We ran PBEsol, for the best-conducting or the mean polarisation on Mg4Pd5Sn4 (space group P-43m) (wavelength: 633, thickness: 10) and found that its lowest plasmon energy for the most conductive or the average polarisation is 2.39 eV. We ran r²SCAN on FeBe₂Al₄ (space group Cmcm) and found that its mean atomic volume is 12.9 A^3/atom. We ran r²SCAN on PdTl (space group P6₃/mmc) and found that its mean atomic volume is 19.8 A^3/atom. We ran r²SCAN on Sm₄Al₂O₉ (space group P2₁/c) and found that its ρ is 6.11 g/cm^3 and its E_compound − E_competing phases is 22 meV atom⁻¹. We ran r²SCAN on PdPtCd₂ (space group P4/mmm) and found that its ρ is 12.89 g/cm^3, its E_compound − E_competing phases is 3 meV atom⁻¹, its cohesive energy per atom is 3.41 eV per atom and its total density of states (TDOS) at E_F is 0.23 per eV per atom. When Nb2MoTc2 (space group P4mm) is calculated with r²SCAN, the net magnetic moment μ is 0.00 Bohr magnetons per atom. We ran r²SCAN on ordered SnSe₀.₅S₀.₅ (space group Pmn2₁) and found that its net magnetic moment μ is 0.00 Bohr magnetons per atom. When a (011̄8)-oriented surface of Ag₂NbSbO₆ (space group R3̄) is calculated with r²SCAN, the ionization potential (IP) is 6.40 eV. When a (411)-oriented surface of Hg₄Sn₂₃ (space group I4̄3m) is calculated with r2SCAN+rVV10 (remark: may be polar), the E_surf is 0.70 J m⁻². When Ca2ScO3 (space group Immm) is calculated with linear response in r2SCAN, the electron-phonon coupling constant is 0.35. We ran r²SCAN on LaAl₄Sb₅ (space group P3m1) and found that its mean atomic volume is 30.6 A^3/atom. We ran perturbation theory (r2SCAN) on LaHTe (space group P-6m2) (temperature: 900, bands: hse06, carriers: electrons, doping: 19) and found that its clamped-ion permittivity ε_∞ used for AMSET transport calculations is 8.5. When β-tellurium(IV) oxide (space group Pbca) is calculated with G₀W₀@r2SCAN (with r2SCAN's spin-orbit coupling added), the computed min. direct gap (G0W0, incl. SOC) is 3.76 eV and the computed energy difference between the lowest direct and fundamental quasiparticle gaps (G₀W₀ including spin–orbit coupling) is 0.00 eV. When LaY₂Si₆N₁₁ (space group P4bm) is calculated with DD-r2SCANH with spin-orbit coupling, the computed band gap is 5.05 eV. When Mn₂Os₃C (space group P6̄m2) is calculated with r²SCAN, the ρ is 16.02 g/cm^3, the E_compound − E_competing phases is 156 meV atom⁻¹, the cohesive energy per atom is 6.32 eV per atom and the total density of states (TDOS) at E_F is 0.56 per eV per atom. When SiO2 (space group C2/c) (temperature: 300) is calculated with Boltzmann equation in PET-MAD, on a structure that the potential relaxed and DFT didn't, the fractional contribution of the wave-like channel to κ_ph at T = 300 K from the BTE using a machine-learning potential (MLP) is 9.00 %, the MLIP-BTE ratio of four-phonon to total scattering for heat-conducting modes at T = 300 K is 16.0 %, the thermal-conductivity-weighted median phonon mean free path at 300 K from the BTE with a machine-learning interatomic potential is 13.2 nm, the κ_ph(300 K) along a from Boltzmann transport with a machine-learned force field is 6.62 W/m·K, the lattice contribution to the thermal conductivity along b at 300 K (Boltzmann transport, ML interatomic potential) is 5.14 W/m·K and the MLIP-based BTE lattice thermal conductivity along c at 300 K is 7.71 W/m·K. Experimentally, SiO2 (hexagonal) has a thermal conductivity of 6.8 W/(m K) (in the basal plane, 298 K). Experimentally, SiO2 (quartz, P3121) has a thermal conductivity of 13 W/(m K) (single crystal, along c, 298 K). When NiVO₃ (space group P1̄) is calculated with r2SCANh, the net magnetic moment μ is 0.00 Bohr magnetons per atom. We ran r²SCAN on Pt₂ZnGa₂ (space group P3̄m1) and found that its bulk elastic modulus is 155 GPa. We ran optB86b-vdW on BiInS₂ (space group R3̄m) and found that its ρ is 6.11 g/cm^3, its E_compound − E_competing phases is 81 meV atom⁻¹ and its total density of states (TDOS) at E_F is 0.01 per eV per atom. We ran r2SCAN+rVV10 on ordered Mg₀.₅Cd₀.₅Sb₂ (space group C222₁) and found that its net magnetic moment μ is 0.00 Bohr magnetons per atom. When Sc₃ZrON₃ (space group Pm3̄m) is calculated with GGA-PBEsol, the enthalpy of formation is -2.37 eV per atom. We ran r2SCAN0, of the electrons alone, at long wavelengths on lanthanum(III) tungstate (space group C222) and found that its birefringence is 0.092 and its refractive index n is 1.617. When TbCoC₂ (space group Amm2) is calculated with r²SCAN, the mean atomic volume is 12.0 A^3/atom. We ran r²SCAN on Re₂GaGe₂Si (space group P4mm) and found that its enthalpy of formation is 0.02 eV per atom.